Relaxed structures from a DFT study of C on Si's site near the interface of nitrided SiO2 on the polar faces of 4H-SiC

They can include metastable forms and reference structures, such as a clean host or a free molecule. Learned potentials proposed many of the starting structures, and made any amorphous part.

A periodic cell (C84H3N13O62Si121, charge -2), relaxed in r2SCAN:
283
Lattice="11.0972 0 0 -0.4268 11.089 0 -0.4669 -0.38 26.8402" pbc="T T T"
C 8.017 0.736 0.563
C 2.04 2.086 0.724
C 3.315 7.329 0.734
C 10.152 2.999 0.773
C 6.356 6.542 0.781
C 0.22 7.997 0.764
N 5.025 1.398 0.937
C 1.234 5.101 0.875
N 8.398 8.811 0.917
N 5.464 9.596 0.946
N 10.565 11.001 0.913
N 7.112 3.632 0.979
N 4.208 4.308 0.982
N 9.276 5.863 0.997
N 2.482 10.274 0.962
Si 5.06 7.885 1.343
Si 1.584 0.34 1.384
Si 9.755 1.187 1.379
Si 6.71 1.919 1.373
Si 3.775 2.607 1.377
Si 0.772 3.372 1.439
Si 8.803 4.17 1.445
Si 2.962 5.546 1.446
Si 8.067 7.099 1.426
Si 2.004 8.585 1.369
Si 10.035 9.352 1.406
Si 7.173 10.048 1.355
Si 4.178 10.779 1.403
Si 5.861 4.796 1.456
Si -0.146 6.285 1.508
C 9.738 1.302 3.164
C 5.013 7.79 3.24
C 1.593 0.397 3.265
C 6.733 1.873 3.256
C 3.728 2.602 3.271
C 0.783 3.372 3.301
C 8.83 4.128 3.308
C 5.855 4.834 3.319
C 2.896 5.59 3.312
C -0.128 6.309 3.349
C 7.967 7.023 3.274
C 1.958 8.531 3.259
C 9.988 9.297 3.326
C 7.287 10.031 3.286
C 4.194 10.743 3.283
Si 0.271 1.622 3.844
Si 8.463 2.353 3.848
Si 6.375 0.139 3.894
Si 3.304 0.873 3.897
Si 5.445 3.089 3.9
Si 2.467 3.849 3.911
Si 10.555 4.575 3.915
Si 7.559 5.332 3.917
Si 4.597 6.085 3.913
Si 1.578 6.803 3.913
Si 9.62 7.586 3.944
Si 6.818 8.331 3.915
Si 3.718 9.015 3.874
Si 0.643 9.78 3.893
C 8.644 9.75 4.114
C 8.8 10.335 5.593
C 6.291 0.123 5.801
C 3.295 0.864 5.797
C 0.308 1.593 5.756
C 8.414 2.338 5.761
C 5.436 3.08 5.796
C 2.451 3.825 5.804
C 10.554 4.548 5.806
C 7.557 5.305 5.811
C 4.577 6.047 5.809
C 1.588 6.782 5.812
C 9.688 7.49 5.824
C 6.679 8.243 5.811
C 3.709 8.996 5.79
C 0.716 9.728 5.793
Si 9.677 1.035 6.244
Si 1.575 0.363 6.381
Si 6.723 1.846 6.398
Si 3.731 2.59 6.403
Si 0.733 3.308 6.387
Si 8.836 4.056 6.386
Si 5.855 4.81 6.414
Si 2.874 5.551 6.41
Si -0.127 6.277 6.406
Si 7.976 7.027 6.426
Si 4.988 7.765 6.42
Si 2.002 8.508 6.414
Si 10.098 9.216 6.394
Si 7.132 9.954 6.398
Si 4.151 10.721 6.403
C 9.682 1.056 8.209
C 1.584 0.35 8.278
C 6.71 1.846 8.305
C 3.734 2.588 8.295
C 0.737 3.314 8.287
C 8.829 4.065 8.275
C 5.848 4.804 8.317
C 2.875 5.545 8.303
C -0.131 6.285 8.297
C 7.979 7.019 8.33
C 4.985 7.758 8.326
C 2.003 8.496 8.328
C 10.113 9.238 8.306
C 7.128 9.972 8.308
C 4.141 10.712 8.316
Si 10.09 2.795 8.825
Si -0.124 -0.125 8.903
Si 7.993 0.607 8.906
Si 5.001 1.351 8.928
Si 2.034 2.061 8.877
Si 7.134 3.574 8.923
Si 4.144 4.311 8.941
Si 1.161 5.071 8.885
Si 9.269 5.779 8.925
Si 6.269 6.528 8.943
Si 0.289 8.003 8.941
Si 8.411 8.751 8.934
Si 5.419 9.478 8.939
Si 2.428 10.221 8.943
Si 3.283 7.263 8.954
C 2.046 2.051 10.75
C 10.085 2.808 10.697
C -0.111 -0.115 10.831
C 7.989 0.616 10.825
C 4.993 1.35 10.836
C 7.137 3.58 10.831
C 1.164 5.086 10.757
C 9.272 5.781 10.839
C 6.273 6.528 10.849
C 8.414 8.76 10.841
C 4.146 4.312 10.863
C 3.276 7.254 10.873
C 0.278 8 10.864
C 5.413 9.468 10.853
C 2.423 10.212 10.87
Si 0.728 3.312 11.142
Si 9.708 1.123 11.422
Si 6.702 1.855 11.432
Si 8.867 4.041 11.423
Si 7.99 7.029 11.435
Si 7.12 9.984 11.448
Si 1.587 0.378 11.489
Si 3.704 2.583 11.457
Si 5.866 4.805 11.475
Si 2.843 5.523 11.488
Si -0.121 6.258 11.482
Si 4.984 7.736 11.49
Si 1.982 8.479 11.486
Si 10.117 9.265 11.468
Si 4.139 10.711 11.458
C 0.73 3.31 12.873
C 9.725 1.155 13.333
C 6.684 1.869 13.312
C 7.999 7.043 13.309
C 7.11 9.995 13.347
C 3.688 2.596 13.377
C 8.901 4.034 13.355
C 5.905 4.818 13.4
C 2.824 5.488 13.438
C 4.968 7.709 13.423
C 1.966 8.471 13.383
C 10.113 9.299 13.391
C 4.135 10.698 13.36
C 1.591 0.403 13.498
C -0.129 6.238 13.452
Si 6.254 0.146 13.946
Si 0.355 1.822 13.897
Si 8.407 2.344 13.919
Si 2.21 3.72 13.888
Si -0.377 4.367 13.897
Si 7.665 5.315 13.926
Si 3.684 8.97 13.933
Si 8.804 10.54 13.944
Si 3.333 0.874 14.009
Si 5.423 3.114 13.988
Si 9.678 7.57 13.958
Si 6.699 8.25 13.973
Si 4.553 5.951 14.055
Si 1.565 6.717 14.089
Si 0.717 9.733 14.071
C 0.73 3.286 15.196
O 7.961 5.437 15.548
H 6.714 8.244 15.456
O 3.639 0.96 15.641
O 8.391 2.183 15.565
O 3.49 8.931 15.563
O 8.555 10.728 15.587
N 6.301 0.4 15.698
O 4.559 5.679 15.705
N 9.511 7.767 15.678
N 5.38 3.098 15.758
N 0.738 9.424 15.829
N 1.629 6.786 15.879
Si 7.925 0.748 16.191
Si 5.059 1.458 16.297
H 0.715 3.263 16.286
Si 2.133 8.43 16.297
Si 8.987 6.316 16.439
Si 5.019 4.493 16.733
O 10.355 5.442 16.738
Si -0.621 8.774 16.704
Si 0.61 6.258 17.201
O 6.123 5.175 17.727
O 0.028 7.689 17.74
O 7.923 0.875 17.772
O 3.92 3.934 17.835
O 8.214 6.78 17.754
O 2.592 8.419 17.828
O 9.764 9.692 17.836
O 4.907 1.517 17.917
Si 6.869 6.361 18.53
O 1.158 5.669 18.637
O 5.945 7.687 18.694
O 0.266 0.667 18.822
Si 3.994 2.591 18.753
O 2.504 1.999 18.942
Si 10.006 10.48 19.223
Si 7.617 0.397 19.275
O 6.018 10.357 19.311
Si 2.461 8.869 19.358
O 2.063 10.437 19.352
Si 1.712 0.755 19.558
Si 5.53 8.855 19.743
O 8.992 -0.245 19.787
O 7.427 5.841 19.947
Si 0.672 6.399 20.05
O 3.939 8.799 19.996
O 7.407 1.749 20.128
O 10.128 6.239 20.119
O 1.423 7.861 20.099
O 4.607 2.803 20.222
O -0.375 9.834 20.565
O 8.916 3.907 20.844
Si 8.796 5.538 20.764
O 6.226 8.479 21.14
O 1.418 0.89 21.156
Si 7.906 2.728 21.336
O 1.166 5.698 21.425
Si 5.113 2.641 21.752
Si 0.21 10.706 21.836
O 6.534 3.419 21.877
O 5.449 1.109 22.169
O 8.574 6.135 22.235
O 7.602 10.45 22.153
O 8.638 1.859 22.487
Si 6.61 9.234 22.506
O 3.966 3.161 22.743
O 10.52 0.087 22.759
O 1.272 9.948 22.793
Si 8.962 0.356 23.016
Si 1.282 5.835 23.037
O 5.315 9.842 23.245
O 7.346 8.179 23.43
Si 7.734 6.625 23.513
O 2.358 6.96 23.455
Si 5.298 0.272 23.556
O 1.819 4.413 23.558
O 6.401 5.724 23.676
O -0.094 6.215 23.774
O 3.73 0.265 23.858
Si 3.173 3.697 24.047
Si 2.046 10.401 24.163
O 8.62 0.024 24.569
O 4.602 7.354 24.663
O 6.166 0.895 24.782
O 4.195 4.718 24.765
Si 5.297 5.896 24.843
O 8.636 6.582 24.824
Si 3.008 7.563 24.807
O 2.595 9.102 24.916
O 1.507 0.172 25.11
O 2.654 2.557 25.059
Si 10.126 6.11 25.149
O -0.034 2.206 25.192
O 8.3 2.385 25.322
O 9.993 4.511 25.419
Si 7.629 0.889 25.555
Si 1.425 1.686 25.702
Si 9.752 2.957 25.824
O 2.555 6.757 26.138
O 6.115 5.901 26.217
O -0.319 7.218 26.168
H 0.805 4.736 26.625

A periodic cell (C84H3N13O62Si121, charge -1, net moment 1 μB), relaxed in r2SCAN:
283
Lattice="11.0972 0 0 -0.4268 11.089 0 -0.4669 -0.38 26.8402" pbc="T T T"
C 8.015 0.727 0.568
C 2.037 2.079 0.722
C 3.306 7.322 0.721
C 10.149 2.988 0.778
C 6.355 6.532 0.778
C 0.215 7.99 0.76
N 5.023 1.393 0.937
C 1.232 5.093 0.87
N 8.395 8.802 0.917
N 10.56 10.989 0.926
N 7.109 3.624 0.981
N 4.205 4.302 0.981
N 9.268 5.856 1.009
N 5.469 9.593 0.953
N 2.482 10.27 0.963
Si 5.054 7.877 1.315
Si 7.175 10.04 1.343
Si 1.586 0.338 1.381
Si 9.751 1.182 1.371
Si 6.707 1.913 1.369
Si 3.771 2.601 1.373
Si 0.772 3.363 1.433
Si 8.798 4.159 1.442
Si 2.959 5.539 1.438
Si 8.064 7.094 1.425
Si 2.002 8.581 1.36
Si 10.029 9.344 1.397
Si 4.175 10.778 1.398
Si 5.857 4.787 1.451
Si -0.146 6.275 1.489
C 9.731 1.28 3.173
C 4.991 7.784 3.223
C 1.59 0.391 3.263
C 6.734 1.861 3.253
C 3.726 2.598 3.268
C 0.778 3.367 3.297
C 8.83 4.124 3.306
C 5.857 4.83 3.315
C 2.892 5.585 3.305
C -0.12 6.304 3.335
C 7.969 7.047 3.294
C 1.95 8.528 3.253
C 9.961 9.309 3.349
C 7.311 10.012 3.317
C 4.195 10.738 3.28
Si 6.367 0.137 3.906
Si 3.305 0.872 3.9
Si 0.276 1.621 3.852
Si 8.455 2.352 3.857
Si 5.444 3.083 3.902
Si 2.466 3.843 3.913
Si 10.553 4.566 3.918
Si 7.559 5.329 3.925
Si 4.589 6.068 3.915
Si 1.586 6.801 3.916
Si 9.664 7.536 3.934
Si 6.718 8.291 3.891
Si 3.702 9.02 3.877
Si 0.65 9.78 3.904
C 8.731 10.05 4.028
C 8.811 10.371 5.583
C 6.286 0.126 5.802
C 3.295 0.865 5.796
C 0.307 1.595 5.759
C 8.414 2.339 5.764
C 5.436 3.081 5.794
C 2.451 3.826 5.801
C 10.553 4.552 5.804
C 7.557 5.307 5.811
C 4.577 6.049 5.805
C 1.587 6.783 5.809
C 9.685 7.497 5.813
C 6.682 8.247 5.793
C 3.709 8.996 5.786
C 0.721 9.73 5.794
Si 9.682 1.056 6.276
Si 1.578 0.366 6.39
Si 6.72 1.85 6.407
Si 3.731 2.591 6.408
Si 0.735 3.313 6.393
Si 8.836 4.06 6.393
Si 5.853 4.809 6.42
Si 2.874 5.551 6.415
Si -0.127 6.28 6.412
Si 7.975 7.026 6.427
Si 4.987 7.766 6.423
Si 2.004 8.508 6.421
Si 10.104 9.225 6.388
Si 7.131 9.963 6.386
Si 4.147 10.723 6.41
C 9.684 1.061 8.213
C 1.585 0.353 8.278
C 6.71 1.849 8.305
C 3.734 2.59 8.293
C 0.737 3.318 8.285
C 8.829 4.069 8.275
C 5.848 4.806 8.315
C 2.876 5.548 8.3
C -0.132 6.29 8.293
C 7.98 7.024 8.323
C 4.988 7.762 8.319
C 2.004 8.499 8.325
C 10.111 9.243 8.294
C 7.133 9.974 8.292
C 4.141 10.714 8.314
Si 10.091 2.802 8.832
Si -0.121 -0.123 8.909
Si 7.991 0.609 8.91
Si 5.001 1.354 8.933
Si 2.035 2.064 8.882
Si 7.133 3.576 8.929
Si 4.144 4.313 8.946
Si 1.162 5.075 8.888
Si 9.269 5.783 8.929
Si 6.27 6.53 8.945
Si 0.289 8.007 8.942
Si 8.412 8.754 8.934
Si 5.422 9.481 8.938
Si 2.429 10.223 8.949
Si 3.284 7.265 8.957
C 2.046 2.055 10.749
C 10.085 2.811 10.697
C -0.11 -0.113 10.829
C 7.99 0.617 10.821
C 4.993 1.353 10.835
C 7.138 3.583 10.83
C 1.165 5.09 10.755
C 9.272 5.784 10.836
C 6.274 6.531 10.845
C 8.414 8.763 10.835
C 5.415 9.471 10.847
C 4.147 4.315 10.861
C 3.278 7.257 10.869
C 0.278 8.004 10.86
C 2.424 10.215 10.868
Si 0.729 3.316 11.145
Si 9.709 1.126 11.426
Si 6.702 1.857 11.435
Si 8.867 4.045 11.427
Si 7.991 7.032 11.437
Si 1.588 0.381 11.494
Si 3.705 2.586 11.46
Si 5.866 4.808 11.478
Si 2.843 5.526 11.491
Si -0.121 6.262 11.485
Si 4.986 7.739 11.492
Si 1.983 8.482 11.488
Si 10.118 9.268 11.471
Si 7.121 9.986 11.45
Si 4.141 10.713 11.46
C 0.731 3.314 12.874
C 9.725 1.157 13.332
C 6.685 1.871 13.31
C 8 7.046 13.306
C 7.111 9.997 13.344
C 3.689 2.599 13.376
C 8.902 4.037 13.354
C 5.906 4.82 13.398
C 2.825 5.491 13.436
C -0.128 6.241 13.449
C 4.968 7.712 13.419
C 1.967 8.473 13.379
C 10.113 9.301 13.388
C 4.137 10.7 13.357
C 1.591 0.405 13.496
Si 6.256 0.149 13.948
Si 0.356 1.825 13.898
Si 8.408 2.346 13.921
Si 2.211 3.722 13.89
Si -0.376 4.369 13.899
Si 7.666 5.318 13.927
Si 3.684 8.972 13.933
Si 8.805 10.543 13.945
Si 3.334 0.876 14.01
Si 5.424 3.117 13.99
Si 9.678 7.573 13.96
Si 6.7 8.252 13.973
Si 4.553 5.953 14.056
Si 1.566 6.72 14.09
Si 0.717 9.734 14.072
C 0.732 3.288 15.197
O 7.961 5.44 15.545
H 6.713 8.246 15.455
O 3.641 0.961 15.639
O 8.392 2.185 15.564
O 3.489 8.934 15.56
O 8.556 10.731 15.585
N 6.303 0.402 15.697
O 4.559 5.679 15.703
N 9.51 7.769 15.676
N 5.38 3.099 15.757
N 0.737 9.425 15.826
N 1.631 6.789 15.876
Si 7.926 0.75 16.194
Si 5.06 1.46 16.298
H 0.716 3.263 16.286
Si 2.134 8.433 16.298
Si 8.989 6.316 16.439
Si 5.019 4.494 16.735
O 10.359 5.442 16.727
Si -0.621 8.775 16.705
Si 0.612 6.257 17.197
O 6.125 5.175 17.724
O 0.03 7.688 17.736
O 7.923 0.876 17.773
O 3.921 3.934 17.835
O 8.221 6.776 17.756
O 2.593 8.422 17.828
O 9.762 9.692 17.834
O 4.908 1.518 17.917
Si 6.872 6.359 18.53
O 1.159 5.667 18.632
O 5.951 7.686 18.691
O 0.271 0.663 18.823
Si 3.995 2.591 18.755
O 2.507 1.998 18.947
Si 10.007 10.478 19.223
Si 7.618 0.395 19.277
O 6.02 10.355 19.314
Si 2.465 8.867 19.36
O 2.069 10.434 19.36
Si 1.715 0.752 19.56
Si 5.532 8.852 19.741
O 8.995 -0.244 19.79
O 7.429 5.837 19.948
Si 0.674 6.396 20.045
O 3.943 8.792 19.997
O 7.407 1.745 20.134
O 10.132 6.236 20.12
O 1.426 7.856 20.1
O 4.61 2.804 20.224
O -0.376 9.828 20.564
O 8.919 3.904 20.848
Si 8.799 5.534 20.761
O 6.229 8.474 21.139
O 1.419 0.885 21.16
Si 7.909 2.725 21.338
O 1.169 5.692 21.422
Si 5.118 2.64 21.751
Si 0.21 10.7 21.832
O 6.539 3.415 21.885
O 5.446 1.106 22.173
O 8.575 6.131 22.235
O 7.597 10.45 22.158
O 8.641 1.858 22.495
Si 6.608 9.23 22.503
O 3.973 3.161 22.749
O 10.522 0.079 22.764
O 1.269 9.939 22.796
Si 8.966 0.353 23.012
Si 1.289 5.828 23.029
O 5.312 9.833 23.247
O 7.345 8.179 23.434
Si 7.731 6.625 23.504
O 2.37 6.95 23.452
Si 5.293 0.264 23.553
O 1.82 4.409 23.564
O 6.394 5.728 23.676
O -0.084 6.211 23.779
O 3.728 0.257 23.869
Si 3.177 3.694 24.047
Si 2.042 10.393 24.16
O 8.628 0.024 24.572
O 4.601 7.35 24.708
O 6.16 0.881 24.79
O 4.194 4.715 24.779
Si 5.299 5.889 24.848
O 8.631 6.572 24.82
Si 3.003 7.557 24.806
O 2.586 9.094 24.924
O 1.506 0.163 25.117
O 2.655 2.556 25.065
Si 10.122 6.106 25.137
O -0.038 2.201 25.196
O 8.29 2.383 25.336
O 9.991 4.51 25.437
Si 7.624 0.881 25.543
Si 1.426 1.681 25.692
Si 9.747 2.951 25.82
O 2.529 6.75 26.137
O 6.13 5.882 26.221
O -0.336 7.217 26.17
H 0.803 4.724 26.619

A periodic cell (C84H3N13O62Si121, charge -1, net moment 1 μB), relaxed in r2SCAN:
283
Lattice="11.0972 0 0 -0.4268 11.089 0 -0.4669 -0.38 26.8402" pbc="T T T"
C 7.965 0.676 0.566
C 2.01 2.052 0.73
C 3.249 7.274 0.704
C 6.318 6.51 0.763
C 0.168 7.949 0.762
N 5.345 9.545 0.808
N 4.987 1.368 0.928
C 10.105 2.894 0.856
C 1.185 5.047 0.89
N 8.355 8.773 0.906
N 2.412 10.237 0.94
N 10.525 10.957 0.921
N 7.08 3.596 0.982
N 4.175 4.278 0.98
N 9.23 5.802 1.032
Si 4.993 7.85 1.278
Si 1.962 8.544 1.349
Si 7.055 9.982 1.314
Si 1.555 0.314 1.38
Si 9.696 1.07 1.389
Si 6.669 1.882 1.365
Si 3.747 2.579 1.375
Si 5.829 4.769 1.443
Si 2.92 5.505 1.439
Si 8.033 7.072 1.42
Si 9.987 9.311 1.392
Si 4.113 10.736 1.358
Si 0.742 3.317 1.454
Si 8.759 4.11 1.462
Si -0.187 6.245 1.503
C 6.991 9.982 3.134
C 6.702 1.837 3.249
C 4.959 7.746 3.195
C 1.967 8.499 3.24
C 4.104 10.734 3.246
C 1.583 0.39 3.263
C 9.701 0.953 3.335
C 3.708 2.592 3.269
C 0.732 3.334 3.315
C 8.829 4.036 3.324
C 5.848 4.819 3.308
C 2.86 5.556 3.305
C -0.153 6.323 3.348
C 7.966 7.048 3.289
C 10.045 9.401 3.343
Si 6.276 0.096 3.839
Si 6.685 8.327 3.821
Si 3.284 0.868 3.89
Si 0.304 1.586 3.912
Si 8.41 2.265 3.912
Si 5.43 3.076 3.899
Si 2.446 3.824 3.921
Si 10.532 4.567 3.937
Si 7.554 5.314 3.926
Si 4.57 6.057 3.9
Si 1.574 6.792 3.915
Si 9.644 7.608 3.933
Si 3.699 9.002 3.852
Si 0.716 9.766 3.899
C 9.263 10.606 4.025
C 8.948 10.515 5.58
C 6.706 8.28 5.747
C 6.286 0.138 5.757
C 3.306 0.876 5.79
C 0.334 1.623 5.798
C 8.421 2.343 5.801
C 5.442 3.092 5.792
C 2.46 3.84 5.806
C 10.554 4.571 5.816
C 7.564 5.322 5.809
C 4.587 6.064 5.793
C 1.593 6.793 5.808
C 9.691 7.546 5.813
C 3.724 9.002 5.769
C 0.764 9.741 5.79
Si 7.181 10.011 6.287
Si 1.604 0.376 6.404
Si 9.724 1.112 6.372
Si 6.715 1.848 6.404
Si 3.74 2.6 6.407
Si 0.752 3.344 6.413
Si 8.837 4.08 6.404
Si 5.859 4.823 6.414
Si 2.887 5.568 6.413
Si -0.125 6.31 6.409
Si 7.98 7.057 6.407
Si 5.015 7.79 6.398
Si 2.03 8.515 6.419
Si 10.149 9.275 6.386
Si 4.163 10.728 6.394
C 7.168 10.004 8.241
C 1.604 0.369 8.288
C 9.707 1.101 8.262
C 6.718 1.861 8.302
C 3.746 2.606 8.293
C 0.75 3.344 8.299
C 8.838 4.09 8.282
C 5.859 4.823 8.31
C 2.89 5.567 8.298
C -0.122 6.313 8.291
C 7.991 7.047 8.308
C 5.009 7.781 8.301
C 2.023 8.514 8.323
C 10.133 9.271 8.293
C 4.158 10.729 8.302
Si -0.1 -0.102 8.926
Si 8.004 0.627 8.909
Si 5.012 1.367 8.93
Si 2.049 2.084 8.888
Si 10.106 2.838 8.858
Si 7.141 3.592 8.928
Si 4.156 4.33 8.943
Si 1.176 5.102 8.891
Si 9.277 5.809 8.925
Si 6.285 6.55 8.935
Si 0.305 8.028 8.94
Si 8.427 8.78 8.914
Si 5.452 9.502 8.909
Si 2.45 10.237 8.948
Si 3.306 7.285 8.95
C 10.099 2.837 10.714
C -0.095 -0.094 10.838
C 8.002 0.634 10.82
C 5.005 1.368 10.833
C 2.058 2.073 10.754
C 7.149 3.599 10.829
C 1.177 5.112 10.757
C 9.283 5.804 10.834
C 6.287 6.547 10.838
C 8.428 8.784 10.822
C 5.435 9.489 10.829
C 4.158 4.332 10.859
C 3.294 7.275 10.864
C 0.292 8.023 10.858
C 2.439 10.232 10.867
Si 0.744 3.338 11.151
Si 9.721 1.145 11.43
Si 6.713 1.873 11.434
Si 8.877 4.066 11.433
Si 8.002 7.053 11.43
Si 7.135 10.003 11.444
Si 1.604 0.397 11.498
Si 3.718 2.603 11.46
Si 5.877 4.825 11.475
Si 2.858 5.546 11.489
Si -0.11 6.282 11.485
Si 5.002 7.758 11.484
Si 1.998 8.499 11.485
Si 10.129 9.285 11.469
Si 4.157 10.727 11.454
C 0.745 3.332 12.879
C 9.736 1.174 13.335
C 6.696 1.886 13.309
C 8.009 7.062 13.301
C 7.123 10.012 13.338
C 3.7 2.613 13.375
C 8.912 4.054 13.359
C 5.915 4.835 13.396
C 2.836 5.507 13.433
C -0.118 6.257 13.448
C 4.98 7.728 13.415
C 1.978 8.488 13.377
C 10.123 9.316 13.387
C 4.15 10.713 13.352
C 1.603 0.419 13.497
Si 6.267 0.162 13.943
Si 0.369 1.841 13.901
Si 8.418 2.361 13.925
Si 2.224 3.739 13.893
Si -0.364 4.386 13.903
Si 7.673 5.335 13.924
Si 3.695 8.985 13.932
Si 8.815 10.557 13.944
Si 3.346 0.889 14.006
Si 5.435 3.13 13.989
Si 9.686 7.587 13.958
Si 6.71 8.268 13.969
Si 4.563 5.967 14.055
Si 1.576 6.734 14.088
Si 0.728 9.747 14.072
C 0.744 3.304 15.201
O 7.958 5.46 15.543
H 6.724 8.263 15.451
O 3.649 0.968 15.635
O 8.399 2.195 15.569
O 3.497 8.942 15.56
O 8.565 10.742 15.584
N 6.311 0.41 15.692
O 4.56 5.683 15.7
N 9.513 7.783 15.674
N 5.386 3.105 15.755
N 0.746 9.434 15.826
N 1.637 6.798 15.874
Si 7.933 0.757 16.195
Si 5.068 1.465 16.295
H 0.729 3.279 16.29
Si 2.142 8.441 16.3
Si 8.989 6.33 16.437
Si 5.018 4.496 16.733
O 10.358 5.453 16.718
Si -0.615 8.784 16.703
Si 0.613 6.264 17.192
O 6.127 5.174 17.717
O 0.034 7.695 17.735
O 7.921 0.872 17.776
O 3.923 3.93 17.836
O 8.22 6.784 17.757
O 2.597 8.424 17.831
O 9.762 9.697 17.831
O 4.914 1.517 17.914
Si 6.871 6.356 18.526
O 1.151 5.663 18.627
O 5.945 7.679 18.69
O 0.271 0.659 18.829
Si 3.997 2.585 18.755
O 2.511 1.986 18.951
Si 10.004 10.475 19.223
Si 7.614 0.386 19.278
O 6.018 10.344 19.318
Si 2.462 8.855 19.367
O 2.064 10.423 19.373
Si 1.715 0.744 19.568
Si 5.53 8.841 19.745
O 8.992 -0.25 19.792
O 7.422 5.818 19.939
Si 0.661 6.384 20.043
O 3.941 8.781 20.005
O 7.401 1.732 20.14
O 10.117 6.225 20.11
O 1.424 7.839 20.102
O 4.61 2.79 20.227
O -0.383 9.819 20.564
Si 8.788 5.52 20.757
O 8.908 3.89 20.858
O 6.232 8.452 21.14
O 1.411 0.875 21.168
Si 7.901 2.708 21.348
O 1.134 5.667 21.42
Si 5.11 2.607 21.753
Si 0.199 10.688 21.834
O 6.527 3.386 21.901
O 5.434 1.069 22.167
O 8.558 6.122 22.228
O 7.591 10.425 22.165
O 8.628 1.839 22.506
Si 6.604 9.202 22.509
O 10.512 0.066 22.769
O 3.962 3.11 22.755
O 1.252 9.917 22.794
Si 8.955 0.332 23.019
Si 1.252 5.779 23.03
O 5.301 9.799 23.245
O 7.339 8.154 23.447
Si 5.275 0.228 23.547
O 1.811 4.363 23.539
Si 7.707 6.593 23.501
O 2.308 6.923 23.451
O 6.36 5.708 23.656
O -0.124 6.107 23.799
O 3.711 0.221 23.868
Si 3.16 3.654 24.044
Si 2.022 10.362 24.162
O 8.611 -0.001 24.578
O 4.555 7.309 24.689
O 6.137 0.847 24.786
O 4.175 4.675 24.777
Si 5.27 5.859 24.835
O 8.595 6.493 24.822
Si 2.96 7.52 24.801
O 2.55 9.059 24.925
O 1.487 0.136 25.119
O 2.622 2.528 25.07
O -0.077 2.151 25.234
Si 10.082 6.032 25.158
O 8.255 2.341 25.374
O 9.947 4.444 25.512
Si 7.592 0.836 25.551
Si 1.402 1.648 25.703
Si 9.709 2.88 25.875
O 2.477 6.7 26.12
O 6.107 5.86 26.206
O -0.383 7.165 26.174
H 0.756 4.679 26.64
